Relaxed structures from a DFT study of SiH2CH3 adsorbed on Ni-terminated δ-Ni2Si(100) (axes b < a < c) precovered with 5.7 CO per nm²

They can include metastable forms and reference structures, such as a clean host or a free molecule. Learned potentials proposed many of the starting structures, and made any amorphous part.

A slab (C7H5Ni48O6Si25), relaxed in rev-vdW-DF2 with the first 32 atoms held:
91
Lattice="10.2355 0 0 -0.551 10.2207 0 0 0 25" pbc="T T F"
Ni 0.311 1.679 6
Ni 7.85 4.234 6
Ni 5.154 6.789 6
Ni 2.457 9.344 6
Ni 4.737 0.949 6.646
Ni 2.041 3.504 6.646
Ni 9.58 6.059 6.646
Ni 6.883 8.614 6.646
Si 9.008 0.055 6.872
Si 6.311 2.61 6.872
Si 3.615 5.165 6.872
Si 0.918 7.72 6.872
Si 2.542 1.332 7.232
Si -0.155 3.887 7.232
Si 7.384 6.443 7.232
Si 4.687 8.998 7.232
Ni 8.507 2.226 7.459
Ni 5.81 4.782 7.459
Ni 3.114 7.337 7.459
Ni 0.417 9.892 7.459
Ni 6.777 0.401 8.104
Ni 4.081 2.956 8.104
Ni 1.384 5.511 8.104
Ni 8.923 8.067 8.104
Ni 0.762 2.154 8.508
Ni 8.3 4.709 8.508
Ni 5.604 7.264 8.508
Ni 2.907 9.819 8.508
Ni 9.268 0.329 9.154
Ni 6.571 2.884 9.154
Ni 3.874 5.439 9.154
Ni 1.178 7.994 9.154
Si 5.003 1.229 9.343
Si 2.313 3.781 9.312
Si 9.853 6.347 9.312
Si 7.145 8.901 9.312
Si 8.766 2.495 9.724
Si 6.064 5.054 9.724
Si 3.351 7.595 9.737
Si 0.662 10.143 9.737
Ni 2.79 1.583 9.916
Ni 0.111 4.158 9.892
Ni 7.64 6.722 9.892
Ni 4.924 9.259 9.916
Ni 7.275 0.894 10.611
Ni 4.546 3.48 10.611
Ni 1.862 6.017 10.684
Ni 9.402 8.571 10.684
Ni 7.815 4.197 11.049
Ni 0.233 1.604 11.075
Ni 5.082 6.706 11.075
Ni 2.329 9.21 11.128
Ni 1.997 3.429 11.529
Ni 9.523 6 11.512
Ni 6.811 8.566 11.529
Ni 4.611 0.815 11.575
Si 6.241 2.536 11.946
Si 10.027 3.81 12.147
Si 3.527 5.043 12.13
Si 7.309 6.385 12.147
Si 8.339 10.182 12.13
Si 2.418 1.262 12.188
Si 0.805 7.601 12.211
Si 4.624 8.87 12.189
Ni 8.455 2.198 12.579
Ni 5.784 4.728 12.579
Ni 3.072 7.248 12.65
Ni 0.33 9.846 12.65
Ni 6.644 0.325 12.951
Ni 4.011 2.819 12.951
Ni 1.27 5.366 13.011
Ni 8.783 7.945 13.011
Si 4.75 0.962 14.029
C 8.566 2.463 14.328
C 6.041 4.853 14.329
C 3.425 7.111 14.375
C 0.174 10.191 14.375
H 6.332 0.801 14.478
H 4.503 2.532 14.478
C 0.981 5.142 14.744
C 8.581 7.638 14.743
H 2.601 9.494 14.952
C 3.85 0.011 15.369
O 0.551 0.227 15.485
O 8.627 2.646 15.463
O 6.218 4.924 15.464
O 3.691 6.952 15.485
O 0.781 4.984 15.866
O 8.439 7.424 15.865
H 3.279 0.708 15.997
H 4.027 9.699 15.996

A slab (C7H5Ni48O6Si25), relaxed in rev-vdW-DF2 with the first 32 atoms held:
91
Lattice="10.2355 0 0 -0.551 10.2207 0 0 0 25" pbc="T T F"
Ni 0.311 1.679 6
Ni 7.85 4.234 6
Ni 5.154 6.789 6
Ni 2.457 9.344 6
Ni 4.737 0.949 6.646
Ni 2.041 3.504 6.646
Ni 9.58 6.059 6.646
Ni 6.883 8.614 6.646
Si 9.008 0.055 6.872
Si 6.311 2.61 6.872
Si 3.615 5.165 6.872
Si 0.918 7.72 6.872
Si 2.542 1.332 7.232
Si -0.155 3.887 7.232
Si 7.384 6.443 7.232
Si 4.687 8.998 7.232
Ni 8.507 2.226 7.459
Ni 5.81 4.782 7.459
Ni 3.114 7.337 7.459
Ni 0.417 9.892 7.459
Ni 6.777 0.401 8.104
Ni 4.081 2.956 8.104
Ni 1.384 5.511 8.104
Ni 8.923 8.067 8.104
Ni 0.762 2.154 8.508
Ni 8.3 4.709 8.508
Ni 5.604 7.264 8.508
Ni 2.907 9.819 8.508
Ni 9.268 0.329 9.154
Ni 6.571 2.884 9.154
Ni 3.874 5.439 9.154
Ni 1.178 7.994 9.154
Si 5 1.23 9.304
Si 2.306 3.778 9.295
Si 9.84 6.343 9.299
Si 7.152 8.892 9.301
Si 8.761 2.482 9.739
Si 3.356 7.606 9.739
Si 0.654 10.142 9.737
Si 6.05 5.031 9.771
Ni 2.776 1.577 9.894
Ni 0.098 4.154 9.888
Ni 7.625 6.699 9.915
Ni 4.941 9.269 9.892
Ni 4.51 3.4 10.566
Ni 1.848 6.019 10.64
Ni 7.258 0.907 10.658
Ni 9.394 8.565 10.656
Ni 0.272 1.609 11.069
Ni 7.819 4.145 11.105
Ni 5.079 6.764 11.089
Ni 2.397 9.304 11.065
Ni 4.682 0.909 11.518
Ni 1.995 3.442 11.503
Ni 9.515 6.002 11.498
Ni 6.829 8.553 11.502
Si 6.235 2.508 12.146
Si -0.204 3.825 12.148
Si 3.518 5.085 12.079
Si 0.813 7.619 12.126
Si 8.364 10.166 12.134
Si 2.504 1.293 12.197
Si 7.3 6.358 12.209
Si 4.622 8.953 12.152
Ni 5.737 4.713 12.397
Ni 8.501 2.169 12.608
Ni 3.058 7.321 12.583
Ni 0.387 9.853 12.594
Ni 6.677 0.291 12.988
Ni 4.023 2.904 12.965
Ni 1.286 5.404 12.97
Ni 8.813 7.949 12.981
C 8.976 2.247 14.309
C 3.18 7.657 14.316
C 0.608 10.01 14.343
Si 5.038 4.232 14.55
H 3.932 2.961 14.569
C 6.541 0.011 14.729
C 1.068 5.222 14.717
C 8.596 7.688 14.716
H 4.223 5.324 15.164
O 9.348 2.244 15.4
O 3.214 7.928 15.435
O 0.753 10.094 15.482
H 6.71 2.714 15.63
C 6.299 3.708 15.834
O 0.903 5.102 15.85
O 8.431 7.48 15.836
H 7.128 4.431 15.882
O 5.904 10.025 15.858
H 5.809 3.689 16.819

A slab (C7H5Ni48O6Si25), relaxed in rev-vdW-DF2 with the first 32 atoms held:
91
Lattice="10.2355 0 0 -0.551 10.2207 0 0 0 25" pbc="T T F"
Ni 0.311 1.679 6
Ni 7.85 4.234 6
Ni 5.154 6.789 6
Ni 2.457 9.344 6
Ni 4.737 0.949 6.646
Ni 2.041 3.504 6.646
Ni 9.58 6.059 6.646
Ni 6.883 8.614 6.646
Si 9.008 0.055 6.872
Si 6.311 2.61 6.872
Si 3.615 5.165 6.872
Si 0.918 7.72 6.872
Si 2.542 1.332 7.232
Si -0.155 3.887 7.232
Si 7.384 6.443 7.232
Si 4.687 8.998 7.232
Ni 8.507 2.226 7.459
Ni 5.81 4.782 7.459
Ni 3.114 7.337 7.459
Ni 0.417 9.892 7.459
Ni 6.777 0.401 8.104
Ni 4.081 2.956 8.104
Ni 1.384 5.511 8.104
Ni 8.923 8.067 8.104
Ni 0.762 2.154 8.508
Ni 8.3 4.709 8.508
Ni 5.604 7.264 8.508
Ni 2.907 9.819 8.508
Ni 9.268 0.329 9.154
Ni 6.571 2.884 9.154
Ni 3.874 5.439 9.154
Ni 1.178 7.994 9.154
Si 5.011 1.231 9.311
Si 2.312 3.791 9.307
Si 9.846 6.345 9.31
Si 7.153 8.897 9.332
Si 8.757 2.495 9.724
Si 6.052 5.037 9.738
Si 3.358 7.592 9.737
Si 0.667 10.159 9.726
Ni 2.804 1.601 9.889
Ni 0.098 4.159 9.894
Ni 7.626 6.705 9.899
Ni 4.946 9.256 9.897
Ni 7.254 0.926 10.643
Ni 9.413 8.566 10.637
Ni 4.565 3.456 10.68
Ni 1.857 6.015 10.674
Ni 0.254 1.627 11.071
Ni 7.77 4.134 11.092
Ni 5.047 6.675 11.099
Ni 2.371 9.271 11.074
Ni 4.688 0.878 11.522
Ni 1.98 3.441 11.504
Ni 9.508 5.992 11.519
Ni 6.79 8.495 11.562
Si 8.382 10.195 12.03
Si 2.483 1.261 12.143
Si 0.796 7.614 12.143
Si 4.56 8.925 12.139
Si 6.21 2.483 12.174
Si 10.001 3.809 12.155
Si 3.505 5.048 12.178
Si 7.32 6.315 12.16
Ni 8.463 2.166 12.627
Ni 5.76 4.709 12.641
Ni 3.037 7.282 12.627
Ni 0.37 9.854 12.594
Ni 6.688 0.234 12.968
Ni 3.961 2.821 13.007
Ni 1.249 5.381 12.999
Ni 8.777 7.962 12.973
Si 6.82 8.573 14.063
C 0.626 10.145 14.318
C 8.661 2.282 14.382
C 6.029 4.843 14.382
C 3.083 7.539 14.376
H 6.326 10.085 14.537
H 5.769 7.667 14.597
C 1.006 5.123 14.731
C 3.72 2.646 14.752
H 9.317 7.828 14.776
C 8.349 8.236 15.196
O 1.338 0.111 15.444
O 8.79 2.339 15.525
O 6.227 4.892 15.516
O 3.059 7.716 15.514
H 8.637 9.141 15.746
O 3.556 2.537 15.886
O 0.818 4.952 15.855
H 8.013 7.454 15.892

A slab (C7H5Ni48O6Si25), relaxed in rev-vdW-DF2 with the first 32 atoms held:
91
Lattice="10.2355 0 0 -0.551 10.2207 0 0 0 25" pbc="T T F"
Ni 0.311 1.679 6
Ni 7.85 4.234 6
Ni 5.154 6.789 6
Ni 2.457 9.344 6
Ni 4.737 0.949 6.646
Ni 2.041 3.504 6.646
Ni 9.58 6.059 6.646
Ni 6.883 8.614 6.646
Si 9.008 0.055 6.872
Si 6.311 2.61 6.872
Si 3.615 5.165 6.872
Si 0.918 7.72 6.872
Si 2.542 1.332 7.232
Si -0.155 3.887 7.232
Si 7.384 6.443 7.232
Si 4.687 8.998 7.232
Ni 8.507 2.226 7.459
Ni 5.81 4.782 7.459
Ni 3.114 7.337 7.459
Ni 0.417 9.892 7.459
Ni 6.777 0.401 8.104
Ni 4.081 2.956 8.104
Ni 1.384 5.511 8.104
Ni 8.923 8.067 8.104
Ni 0.762 2.154 8.508
Ni 8.3 4.709 8.508
Ni 5.604 7.264 8.508
Ni 2.907 9.819 8.508
Ni 9.268 0.329 9.154
Ni 6.571 2.884 9.154
Ni 3.874 5.439 9.154
Ni 1.178 7.994 9.154
Si 5.008 1.23 9.298
Si 2.305 3.781 9.304
Si 9.847 6.341 9.284
Si 7.148 8.901 9.296
Si 8.738 2.482 9.745
Si 6.056 5.031 9.741
Si 0.665 10.144 9.744
Si 3.346 7.577 9.771
Ni 2.79 1.585 9.89
Ni 0.076 4.137 9.878
Ni 7.639 6.712 9.878
Ni 4.931 9.257 9.902
Ni 4.531 3.457 10.642
Ni 1.813 5.952 10.598
Ni 7.247 0.921 10.677
Ni 9.419 8.565 10.672
Ni 5.188 6.77 11.002
Ni 0.211 1.574 11.094
Ni 7.744 4.155 11.128
Ni 2.386 9.254 11.127
Ni 4.683 0.894 11.49
Ni 1.92 3.384 11.497
Ni 9.527 6.003 11.472
Ni 6.845 8.575 11.494
Si 9.976 3.816 12.147
Si 3.424 4.969 12.131
Si 7.348 6.361 12.141
Si 2.467 1.229 12.154
Si 6.188 2.545 12.19
Si 0.866 7.595 12.184
Si 4.612 8.944 12.185
Si 8.358 10.171 12.165
Ni 3.17 7.189 12.403
Ni 8.445 2.179 12.638
Ni 5.679 4.824 12.562
Ni 0.371 9.828 12.64
Ni 6.657 0.295 12.99
Ni 3.959 2.813 12.973
Ni 1.243 5.397 12.96
Ni 8.82 7.934 12.986
Si 4.688 6.486 14.04
H 5.767 5.14 14.083
H 5.748 7.513 14.296
C 8.679 2.359 14.384
C 0.559 10.065 14.383
C 6.449 0.064 14.731
C 3.826 2.58 14.72
C 0.881 5.249 14.683
C 8.576 7.729 14.726
O 8.825 2.456 15.521
O 0.673 10.211 15.519
H 3.353 5.168 15.725
C 3.912 6.11 15.716
O 0.568 5.155 15.787
O 3.749 2.395 15.853
O 8.41 7.586 15.855
O 5.745 10.134 15.861
H 3.231 6.925 16.002
H 4.72 6.051 16.462

A slab (C6Ni48O6Si24), relaxed in rev-vdW-DF2 with the first 32 atoms held:
84
Lattice="10.2355 0 0 -0.551 10.2207 0 0 0 25" pbc="T T F"
Ni 0.311 1.679 6
Ni 7.85 4.234 6
Ni 5.154 6.789 6
Ni 2.457 9.344 6
Ni 4.737 0.949 6.646
Ni 2.041 3.504 6.646
Ni 9.58 6.059 6.646
Ni 6.883 8.614 6.646
Si 9.008 0.055 6.872
Si 6.311 2.61 6.872
Si 3.615 5.165 6.872
Si 0.918 7.72 6.872
Si 2.542 1.332 7.232
Si -0.155 3.887 7.232
Si 7.384 6.443 7.232
Si 4.687 8.998 7.232
Ni 8.507 2.226 7.459
Ni 5.81 4.782 7.459
Ni 3.114 7.337 7.459
Ni 0.417 9.892 7.459
Ni 6.777 0.401 8.104
Ni 4.081 2.956 8.104
Ni 1.384 5.511 8.104
Ni 8.923 8.067 8.104
Ni 0.762 2.154 8.508
Ni 8.3 4.709 8.508
Ni 5.604 7.264 8.508
Ni 2.907 9.819 8.508
Ni 9.268 0.329 9.154
Ni 6.571 2.884 9.154
Ni 3.874 5.439 9.154
Ni 1.178 7.994 9.154
Si 4.998 1.234 9.32
Si 2.311 3.78 9.321
Si 9.848 6.34 9.3
Si 7.149 8.898 9.3
Si 8.758 2.481 9.734
Si 3.354 7.602 9.734
Si 0.649 10.137 9.745
Si 6.041 5.026 9.795
Ni 2.764 1.567 9.907
Ni 0.102 4.153 9.895
Ni 7.63 6.703 9.892
Ni 4.938 9.269 9.895
Ni 4.485 3.383 10.515
Ni 7.242 0.938 10.678
Ni 1.895 6.005 10.678
Ni 9.393 8.563 10.664
Ni 0.247 1.601 11.08
Ni 7.87 4.156 11.081
Ni 5.075 6.804 11.08
Ni 2.383 9.275 11.08
Ni 4.674 0.883 11.529
Ni 1.978 3.438 11.53
Ni 9.529 6.006 11.497
Ni 6.831 8.562 11.497
Si 0.823 7.612 12.142
Si 8.354 10.175 12.142
Si 2.49 1.279 12.209
Si 6.212 2.508 12.21
Si -0.206 3.814 12.163
Ni 5.749 4.717 12.219
Si 3.518 5.061 12.21
Si 7.314 6.37 12.173
Si 4.616 8.943 12.163
Ni 8.482 2.18 12.633
Ni 3.069 7.309 12.633
Ni 0.37 9.842 12.596
Ni 4.009 2.881 12.859
Ni 6.669 0.28 13.002
Ni 1.268 5.398 13.002
Ni 8.808 7.948 12.986
C 0.555 10.029 14.346
C 8.715 2.363 14.378
C 3.249 7.541 14.379
C 6.523 0 14.745
C 0.981 5.253 14.744
C 8.578 7.721 14.727
O 8.871 2.462 15.514
O 3.345 7.694 15.515
O 0.667 10.143 15.485
O 0.78 5.157 15.872
O 8.416 7.563 15.854
O 5.874 10.025 15.873
